DFT results

[r²SCAN+rVV10] (111)-oriented SrTiO3/BaTiO3 perovskite superlattice, 3 and 1 cation planes in turn, stress-free (remark: not checked against measurements): total energy minus the combined energy of 0.75 SrTiO3 and 0.25 BaTiO3, each in the perovskite structure = 26.7 meV per formula unit